First-principles data

DFT (r2SCAN) predicts that Ni3IrSe8 in R-3 has a ρ of 7.65 g cm⁻³, an E_hull (compound itself excluded from the hull) of 26 meV per atom, an atomization energy per atom of 3.76 eV per atom and a N(EF) of 0.35 per eV per atom.

r2SCAN+rVV10 gives KNaNi2Rh2AlSi3 in P4mm a ρ of 4.59 g cm⁻³, an E_hull (compound itself excluded from the hull) of 208 meV per atom, an atomization energy per atom of 4.56 eV per atom and a N(EF) of 0.29 per eV per atom.

r2SCAN+rVV10 predicts that NbPo2 in P63/mmc (spin-unpolarized) has a ρ of 9.65 g cm⁻³, an atomization energy per atom of 4.10 eV per atom and a N(EF) of 1.011 per eV per atom.

DFT (r2SCAN) predicts that SrCdHf2O6 in R-3 has a ρ of 7.79 g cm⁻³, an E_hull (compound itself excluded from the hull) of 56 meV per atom and an atomization energy per atom of 6.43 eV per atom.

DFT (r2SCAN) gives MnCo7As23S in P1 a ρ of 6.67 g cm⁻³, an E_hull (compound itself excluded from the hull) of 56 meV per atom and an atomization energy per atom of 3.55 eV per atom.

r2SCAN+rVV10 gives Pb3BiTe4 in Pm-3m a ρ of 8.14 g cm⁻³, an E_hull (compound itself excluded from the hull) of 54 meV per atom, an atomization energy per atom of 3.08 eV per atom and a N(EF) of 0.39 per eV per atom.

DFT (r2SCAN) predicts that Sc3Ni2Si3 in Cmcm has a ρ of 4.48 g cm⁻³, an E_hull (compound itself excluded from the hull) of -4 meV per atom, an atomization energy per atom of 5.32 eV per atom and a N(EF) of 0.31 per eV per atom.

DFT (r2SCAN) predicts that Y2Ni in P3m1 has a ρ of 5.32 g cm⁻³, an E_hull (compound itself excluded from the hull) of 57 meV per atom, an atomization energy per atom of 4.50 eV per atom and a N(EF) of 1.16 per eV per atom.

DFT (r2SCAN) predicts that CaNi4Ga6 in P-6m2 has a ρ of 7.14 g cm⁻³, an E_hull (compound itself excluded from the hull) of 70 meV per atom, an atomization energy per atom of 3.83 eV per atom and a N(EF) of 0.34 per eV per atom.

DFT (r2SCAN) gives Ta3Ga2C2 in P-3m1 a ρ of 11.84 g cm⁻³, an atomization energy per atom of 6.93 eV per atom and a N(EF) of 0.249 per eV per atom.

DFT (r2SCAN) gives CuGaCl4 in I-4 a ρ of 3.03 g cm⁻³, an E_hull (compound itself excluded from the hull) of -32 meV per atom and an atomization energy per atom of 3.08 eV per atom.

r2SCAN+U predicts that V3O4 in P1 has a ρ of 4.85 g cm⁻³ and an E_hull (compound itself excluded from the hull) of 67 meV per atom.

DFT (r2SCAN) gives Sc3ZrRh4SbTe3 in P-43m a ρ of 7.64 g cm⁻³, an E_hull (compound itself excluded from the hull) of 17 meV per atom and an atomization energy per atom of 5.24 eV per atom.

DFT (r2SCAN) gives Ag2CuPSe4 in I-4 a ρ of 5.58 g cm⁻³, an E_hull (compound itself excluded from the hull) of 12 meV per atom and an atomization energy per atom of 3.06 eV per atom.

DFT (r2SCAN) predicts that PdPtBi2Sb2 in P21 has a ρ of 10.86 g cm⁻³, an E_hull (compound itself excluded from the hull) of 48 meV per atom, an atomization energy per atom of 3.55 eV per atom and a N(EF) of 0.27 per eV per atom.

DFT (r2SCAN) gives Zr2SbN2 in P-3m1 a ρ of 6.52 g cm⁻³, an E_hull (compound itself excluded from the hull) of 100 meV per atom, an atomization energy per atom of 6.16 eV per atom and a N(EF) of 0.29 per eV per atom.

r2SCAN+rVV10 gives LiB32P32 in P-43m a ρ of 2.98 g cm⁻³, an E_hull (compound itself excluded from the hull) of 41 meV per atom, an atomization energy per atom of 5.33 eV per atom and a N(EF) of 0.08 per eV per atom.

DFT (r2SCAN) predicts that HgCrO4 in Pmn21 has a ρ of 5.97 g cm⁻³, an E_hull (compound itself excluded from the hull) of 12 meV per atom and an atomization energy per atom of 3.87 eV per atom. In the lab, HgCrO4 (monoclinic) shows a density of 6.06 g/cm³ (298 K).

r2SCAN+rVV10 gives RbZnH2 in P4/mbm a ρ of 2.90 g cm⁻³, an E_hull (compound itself excluded from the hull) of 211 meV per atom, an atomization energy per atom of 1.88 eV per atom and a N(EF) of 0.10 per eV per atom.

DFT (r2SCAN) gives Ba2Sc8Ir5Cu3 in I4/mmm a ρ of 7.31 g cm⁻³, an E_hull (compound itself excluded from the hull) of 83 meV per atom, an atomization energy per atom of 5.31 eV per atom and a N(EF) of 0.61 per eV per atom.

DFT (r2SCAN) predicts that HfF3 in Pnma has a ρ of 8.32 g cm⁻³, an E_hull (compound itself excluded from the hull) of 340 meV per atom and an atomization energy per atom of 5.73 eV per atom.

DFT (r2SCAN) predicts that NaSiBO4 in I-4 has a ρ of 2.79 g cm⁻³, an E_hull (compound itself excluded from the hull) of 7 meV per atom and an atomization energy per atom of 6.05 eV per atom.

DFT (r2SCAN) gives Na6Ba3Zr26N39 in P3 a ρ of 5.36 g cm⁻³, an E_hull (compound itself excluded from the hull) of 39 meV per atom, an atomization energy per atom of 6.31 eV per atom and a N(EF) of 0.22 per eV per atom.

r2SCAN+rVV10 predicts that rubidium perrhenate (RbReO4) in Pnma has a ρ of 5.15 g cm⁻³, an E_hull (compound itself excluded from the hull) of 23 meV per atom and an atomization energy per atom of 5.41 eV per atom. In experiments on RbReO4 (H0_4, I41/a), the density is 4.99 g/cm³.

DFT (r2SCAN) gives Ti2BeAl in P4/mmm a ρ of 3.74 g cm⁻³, an E_hull (compound itself excluded from the hull) of 65 meV per atom and a N(EF) of 0.42 per eV per atom.

DFT (r2SCAN) gives ZrRh2 in Pnma a ρ of 10.23 g cm⁻³, an E_hull (compound itself excluded from the hull) of 22 meV per atom, an atomization energy per atom of 6.33 eV per atom and a N(EF) of 0.53 per eV per atom.

DFT (r2SCAN) gives Nb11ReB12 in Pm a ρ of 8.21 g cm⁻³, an E_hull (compound itself excluded from the hull) of 25 meV per atom, an atomization energy per atom of 7.13 eV per atom and a N(EF) of 0.28 per eV per atom.

DFT (r2SCAN) gives BiInO3 in Pna21 a ρ of 8.73 g cm⁻³ and an atomization energy per atom of 4.18 eV per atom.

r2SCAN+rVV10 gives Ca4GeI4 in C2/m a ρ of 3.93 g cm⁻³, an E_hull (compound itself excluded from the hull) of -24 meV per atom and an atomization energy per atom of 3.59 eV per atom.

r2SCAN+rVV10 predicts that In2Ga3O6(AsO4) in P-3 has a ρ of 6.11 g cm⁻³, an E_hull (compound itself excluded from the hull) of 124 meV per atom and an atomization energy per atom of 4.68 eV per atom.

DFT (r2SCAN) gives Tl3Hf2Zr4N4 in P-6m2 a ρ of 10.81 g cm⁻³, an E_hull (compound itself excluded from the hull) of 65 meV per atom, an atomization energy per atom of 5.90 eV per atom and a N(EF) of 0.49 per eV per atom.

DFT (r2SCAN) gives Nb2InC in P-3m1 a ρ of 8.03 g cm⁻³, an E_hull (compound itself excluded from the hull) of 119 meV per atom, an atomization energy per atom of 6.13 eV per atom and a N(EF) of 0.77 per eV per atom. Experimentally, Nb2InC (P63/mmc) has a density of 8.29 g/cm³ (X-ray diffraction).